Simulation summary

SnReMo2S8 (space group Imm2), W dopant on a Mo site, sublattice concentration 1/4 | r2SCAN+rVV10 | lattice constant a: 3.224 Å | lattice constant b: 24.51 Å | lattice constant c: 5.811 Å | mean distance from the doped site to its 6 nearest neighbours: 2.427 Å | change in volume per atom: 0.067 %
Heusler Ni2LiGe, neutral Ge vacancy, 32-atom host supercell, chemical potentials taken from the elemental phases | hybrid DFT (HSE06) (remark: doubtful: it includes the strain energy of another functional's geometry) | defect formation energy: 3.33 eV